DFT results

Compound	System	Method	Al–Si distance for the bond formed in the reaction, in the product [Å]	C–Si distance for the bond formed in the reaction, in the product [Å]
otherwise H-saturated 3C-SiC(001)-2×1 slab	reaction Al(CH3)3(g) → Al(CH3)2* + CH3* (dissociative adsorption) at the two atoms of one dimer (bare Si and bare Si), in-plane supercell area 1.52 nm²	r²SCAN+rVV10	2.50	1.89